Within r²SCAN+rVV10, wurtzite ZnO with Na on 16.7% of the cation sites and Ga on 16.7% of the cation sites (stress-free, one quasi-random Zn32Na8Ga8O48 cell) is found to have a volumetric mass density of 5.142 g/cm³, an effective IR-active phonon frequency for E ⊥ c of 367 1/cm and a c-axis effective polar phonon wavenumber of 364 1/cm. Sr-doped polar orthorhombic ZrO2 (Pca2₁) with Sr on 3.12% of cation sites and charge-compensating vacancies on 1.56% of O sites ((111) film at -3% biaxial strain, one quasi-random Zr31SrO63 cell) was studied in r²SCAN+rVV10, where its volumetric mass density equals 6.176 g/cm³ and its effective IR-active phonon frequency equals 312 1/cm.